| compound | symmetry | case | experiment | functional | calculated energy gap [eV] |
|---|---|---|---|---|---|
| AgAlSe2 | P-4m2 | -0.75% biaxial strain in the (001) plane | unstrained AgAlSe2 (chalcopyrite, I-42d): band gap = 2.55 eV | RS-DDH | 1.82 |